Calculated properties

[PBEsol] In₂GaP₃ (P3m1): Debye temperature from elastic constants = 326.1 K
[MACE-MPA-0+D3(BJ) (machine-learned potential)] Ga₂Al₂GeO₈ (C2/m): bulk modulus B_0 = 167 GPa